DFT results

* orthorhombic TiSi2 (titanium disilicide) (Fddd, no. 70), 0.2 at.% excess Ti, with a the shortest axis and c the longest: PBEsol + transition-state theory with r²SCAN vibrations (remark: the same calculation in r2SCAN missed its lab check on diffusion in compounds; leaves out a mechanism that could be faster; a lower path may exist) activation energy for net-transport (not tracer) diffusion of Ti along the b axis at 300 °C 3.47 eV, base-10 logarithm of the net-transport diffusion coefficient of titanium along [010], as distinct from its tracer value, in cm²/s at 100 °C -48.0, base-10 logarithm of the net-transport diffusion coefficient of titanium along [010], as distinct from its tracer value, in cm²/s at 300 °C -31.6, base-10 logarithm of the net-transport diffusion coefficient of titanium along [010], as distinct from its tracer value, in cm²/s at 400 °C -27.1
* tetragonal Al3Ti (titanium trialuminide) (I4/mmm, no. 139), stoichiometric crystal, D022 structure: PBEsol + transition-state theory with r²SCAN vibrations (remark: the same calculation in r2SCAN missed its lab check on diffusion in compounds; a lower path may exist) Ea(Ti, ∥ c, 300 °C) for net transport, non-tracer 5.11 eV, log10 of the mass-transport (non-tracer) diffusion coefficient of Ti along the c axis in cm²/s at 100 °C -67.5, log10 of the mass-transport (non-tracer) diffusion coefficient of Ti along the c axis in cm²/s at 300 °C -43.5, log10 of the mass-transport (non-tracer) diffusion coefficient of Ti along the c axis in cm²/s at 400 °C -36.8